DFT results

At the r2SCAN+rVV10 level, the band of the skeletal bend at CH bonded to two C and Hf (mixed with the bend of CH bonded to two C and Hf; skeletal bend at Hf bonded to 10 C, Cl and O; the higher in wavenumber of 2 such; 4 modes per cell) at the reacting site after the step O-H* + HfCp2Cl2 → O-Hf(C5H5)2Cl* + HCl on hydroxylated (1̄11)-oriented monoclinic HfO₂ surface with 2.3 × 10¹⁴ terminal and 2.3 × 10¹⁴ bridging OH per cm² (in-plane cell area of 1.3 nm²) (remark: such values missed their lab check in r2SCAN+rVV10; the product may have lower forms) shows a lowest harmonic frequency in the band of 857 cm-1 and a harmonic wave number of the uppermost mode in the band of 866 cm-1. According to DD-RSH-CAM, Be on Mg's site in Mg3CdTe4 [P-43m] (an ordered alloy) (remark: a charge may not be stable; a further charge may be stable) has a highest stable defect charge state of 2 e and a lowest stable charge state of 0.00 e. At the r2SCAN ΔSCF on r2SCAN+rVV10 geometries level, a surface O atom (bonded to 3 In, and to Hf of the adsorbate; 0.2 Å below the adsorbate-free surface's top heavy atom) beside intact adsorbed HfCp(NMe2)3 on bare bixbyite In2O3(111) (coverage 0.56 per nm²) (remark: its lab check passed, but had no case like this; at best metastable, as a reacted form is lower) shows a BE(O 1s) relative to E_vac of the surface prior to adsorption (single-line experimental calibration) of 535.12 eV, an oxygen 1s core-electron binding energy shift (ΔCEBE) from the same level in the substrate of 0.18 eV, an initial-state part of BE(O 1s) − BE(substrate O 1s) of 0.11 eV and a relaxation contribution to the O 1s chemical shift with respect to the substrate peak of 0.07 eV. At the r²SCAN level, the Se-Sn pair (Se(Si)–Sn(Si)) in diamond cubic Si (most stable configuration of each charge state) shows a P_min (q = +1, E_F at VBM), lowest principal value of the elastic dipole tensor P_ij (P > 0 for expansion) of 7.6 eV, an elastic dipole tensor, middle principal component, q = +1, E_F at VBM, positive if the defect expands the lattice of 11.2 eV and an elastic dipole tensor, max. principal value (q = +1, E_F at VBM, > 0 for expansion) of 11.2 eV. At the r²SCAN level, one fluorine atom introduced into the amorphous TaC structure (averaged over cells) (remark: not checked against measurements; an unconverged hop may be higher; leaves out a cell with no converged saddle; a learned potential made the glass) shows a ZPVE correction to the permeation activation energy, F₂ gas reference of 0.03 eV. According to HSE06 on r2SCAN geometries, interstitial Cu at the core of the pure-edge Lomer dislocation with P core atoms in gallium phosphide (GaP) [F4̄3m, No. 216] (Burgers vector 1/2⟨110⟩, line along ⟨110⟩, glide plane (001), core structure: 5/7 ring, one defect per 15.4 Å of line) (remark: not checked against measurements; the crystal between the cell's cores is strongly sheared) has an equilibrium charge state q at the dislocation core for E_F = E_VBM + E_g/2 of -1 e, a ground-state charge of the defect in bulk material away from the dislocation, E_F at the middle of the band gap of 1 e and a charge transition level ε(+1/-1) in the bulk, relative to the VBM of 2.07 eV. According to r²SCAN, an interstitial Ag solute atom in hydrogen-containing amorphous silicon nitride (SiN:H, 20% H) (q = +1 e, Fermi level in mid-gap, arithmetic mean over the global-minimum sites of the cells) (remark: not checked against measurements; the glass is a bond-switching model; the glass settled further in some cells; the guest binds to a flaw of the glass in some cells) has a solution energy referenced to bulk Ag of 1.67 eV and a solution energy relative to a free Ag atom of -1.21 eV. According to LAK ΔSCF on r2SCAN geometries, an In atom (with a share of the trapped electrons; neighbours O at 2.15, 2.17 and 2.26 Å; nearest metal Zn at 2.52 Å; 2.68 Å from the defect) at interstitial H (charge -1; as a hydroxyl; nearest metals In at 2.4 Å, In at 2.7 Å, In at 2.7 Å, In at 3.0 Å and Ga at 3.2 Å) in amorphous InGaZnO_x (In/Ga/Zn molar ratio 3/1/1) (remark: not checked against measurements; a learned potential made the glass; the structure isn't a minimum in HSE06; it may ionize in a larger cell; metals trap two of the electrons, and in HSE06 such forms are almost never as stable as charge +1; without the cell's charged background, about 0.2 eV higher per unit of positive charge) has an In 3d core-level shift (CLS) from the mean In binding energy in the pristine film of -0.33 eV. According to HSE, Pt replacing Al in Al₇BN₈ [Cm, No. 8] (atomically ordered alloy, substitution at the 4b Wyckoff site, 4 neighbouring N atoms, average site–N distance 1.90 Å) (remark: spin-orbit coupling matters here, and is left out; less sure for a partly filled d or f shell; the host's gap may be too narrow) has a (3+/+) level relative to the valence band maximum of 0.68 eV, a (3+/+) level's depth below the conduction band minimum of 4.37 eV, a (+/0) level relative to the valence band maximum of 2.03 eV, a (+/0) level's depth below the conduction band minimum of 3.02 eV, a (0/−) level relative to the valence band maximum of 2.58 eV and a (0/−) level's depth below the conduction band minimum of 2.46 eV. At the transition-state theory on RPBE with r2SCAN+rVV10's prefactor level, a single S adatom on bare CoSi2(111), ending in a Si-Co-Si trilayer (remark: the same calculation in r2SCAN+rVV10 missed its lab check on barriers) shows a site-to-site jump frequency per path along the easiest direction at 25 °C of 720000 s⁻¹, a site-to-site jump frequency per path along the easiest direction at 100 °C of 1.6e+07 s⁻¹, a site-to-site jump frequency per path along the easiest direction at 250 °C of 5.5e+08 s⁻¹ and a site-to-site jump frequency per path along the easiest direction at 400 °C of 3.9e+09 s⁻¹. At the r²SCAN level, interstitial S in W [Pm3̄n, No. 223] (S absorbed from S₂ gas into its preferred site, coordinated to 5 W) (remark: not checked against measurements) shows an E_sol (no ZPE) of 3.40 eV and a solution energy E_sol including zero-point energy of 3.46 eV. According to HSE06 ΔSCF on r2SCAN+rVV10 geometries, a C atom (bonded to 2 H, C and Al; one of 2 alike) of intact adsorbed AlEt3 on bare β-Si3N4(0001) (coverage 0.67 per nm²) (remark: its lab check passed, but had no case like this; the surface is metastable, as it has a lower form; at best metastable, as a reacted form is lower) has a BE(C 1s) relative to E_vac of the surface prior to adsorption (single-line experimental calibration) of 289.53 eV. At the DD-r2SCAN level, B on C's site next to a vacancy of Si in 4H-SiC [P63mc] (on the hexagonal site of Si and the quasi-cubic site of C, net spin 0 μB at charge +3 and 1 μB at charge +2) (remark: it has rearranged away from the named sites; the spin is unsure; may be a broken-symmetry spin state; one charge is never the lowest (negative U); such barriers missed their lab check, and real ones can be far lower) shows a ΔE_b for hole capture, q = +2 (classical, from potential energy curves along the configuration coordinate) of 0.12 eV and a Marcus barrier for hole capture in charge state +2 of 0.15 eV. According to r²SCAN, an O atom (bonded to 1 Ga and 3 Zn; 3.25 Å from the defect) at an O vacancy (charge 0; the missing O was bonded to 2 Ga and 2 Zn; nearest metals Ga at 1.5 Å, Zn at 1.6 Å, Zn at 2.3 Å, Ga at 2.7 Å and Ga at 3.5 Å) in amorphous InGaZnO_x (In/Ga/Zn molar ratio 1/3/6) (remark: not checked against measurements; a learned potential made the glass; with the core hole its sign may differ) has an initial-state contribution to the O 1s binding energy shift from the average over O atoms in the defect-free film of 0.06 eV and an O 1s binding energy shift without final-state effects, relative to the same atom in the absence of the defect of -0.04 eV. According to optB88-vdW on rev-vdW-DF2 geometries, an ordered monolayer of the phosphonic acid C8H19O3P (R-PO(OH)2 → RPO3* + H2, R = octyl) on unmodified nickel (111) (3.85 molecules/nm², 1 per cell) (remark: not checked against measurements; noisy by about 0.05 eV) has a Φ_bare of 5.39 eV. According to r2SCAN on r2SCAN+rVV10 geometries, an O atom (in C4H9O; bonded to C, and to Ti of the surface; accepting an H bond from O) of the adsorbed product of the step OH* + tBuOH → OtBu* + H2O on hydroxylated (001) surface of anatase TiO₂ with 4.7 terminal OH groups per nm² (coverage 0.78 × 10¹⁴ cm⁻²) (remark: the real surface's full reconstruction is left out; the product may have lower forms) has a net Bader charge of the oxygen atom in the ground state of -1.12 e, a net Bader charge of the core-ionized oxygen atom, core-hole charge included of -0.70 e and a screening electrons gained by the adsorbate with the core hole (Bader count, which overstates charge transfer) of 0.38. According to r²SCAN, Ti diffusion by exchange with a vacancy in zirconium boride (ZrB₂) [P6/mmm, No. 191] (replacing zirconium, with a zirconium-site vacancy as its partner) has a titanium Bader net charge in the minimum-energy state of 1.53 e, a magnetic moment of Ti in the lowest-energy state of 0 Bohr magnetons, a defect relaxation volume in the ground state of -8.3 Å3, a closest Ti-B contact in the lowest-energy structure of 2.50 angstrom and a closest Ti-Zr contact in the lowest-energy structure of 3.15 angstrom. At the optB88-vdW//rev-vdW-DF2 level, CHOH adsorbed on the Ir(111) surface with 1.9 preadsorbed acetylacetonate ligands per nm² (1.61 nm² cell, acac: acetylacetonate) (remark: the same calculation in rev-vdW-DF2 missed its lab check on clean surfaces; the clean surface's cell may differ in width) shows a ΔΔE_ads vs. clean surface (positive = weaker binding) of 0.02 eV. At the optB86b-vdW on r2SCAN geometries level, Ni diffusion by exchange with a vacancy in niobium boride (NbB₂) [P6/mmm, No. 191] (replacing niobium, with a niobium-site vacancy as its partner) (remark: not checked against measurements; activation energies built on it missed their lab check) shows a barrier to migration parallel to the (001) plane of 4.64 eV, an upper bound on the migration barrier for three-dimensional diffusion of 7.26 eV and an E_saddle,max (solute hops) − E_min (solute–vacancy pair) of 4.64 eV. According to RPBE//rev-vdW-DF2, the reaction NiHCl* + H* → NiCl* + H2* on Al-terminated NiAl(100) (remark: this method puts whole depositions too far uphill) has an energy change of the surface reaction, each species adsorbed on its own of 0.99 eV. According to r2SCAN on HSE06 geometries, the C-Cu pair (C(O)–Cuᵢ) in alpha-Al₂O₃ (charge 0, spin 1/2, about C1 symmetry, nucleus: Al with 5 O at 1.87 to 2.04 Å and 1 C at 1.97 Å, 3.55 Å from the atom with the most spin) (remark: the isotropic part lacks core polarization) has an a_iso(²⁷Al) of 37.8 MHz and an axial part b of the aluminum-27 hyperfine interaction (A∥ = A_iso + 2b) of 3.72 MHz. At the GGA-PBEsol level, polar orthorhombic (Pca21) Hf₀.₅Zr₀.₅O₂ with Sn on 6.25% of the cation sites ((111) layer under equibiaxial strain of -2%, one Hf₁₅Zr₁₅Sn₂O₆₄ special quasi-random cell, domain-wall-free switching through Pbcm with oxygen displaced across the cation layers) (remark: not checked against measurements) shows an activation barrier for ferroelectric switching of 134.7 meV per formula unit, an energy offset of the reversed-polarization state from the starting state, without dopant migration of -2.4 meV per formula unit and a P_sp (half the switching charge along c) of 66.4 μC cm⁻². According to HSE, W replacing Cd in zinc-blende CdTe (most stable configuration of each charge state) (remark: not checked against measurements) has a (+/0) level relative to the valence band maximum of 1.24 eV, a pressure derivative of the (+1/0) level position above the valence-band maximum of -23 meV/GPa and a pressure coefficient of the (+1/0) transition level relative to the conduction band, as depth below the CBM of 109 meV/GPa. At the r2SCAN+rVV10 level, OH on α-quartz SiO₂(101̄0) with 7.6 vicinal OH nm⁻² (associative (non-dissociative) adsorption at 0.76 nm⁻²) shows a shortest H-bond distance r(H···O), surface-donated of 1.62 angstrom and a largest adsorption-induced change in O-H bond length of -0.002 angstrom.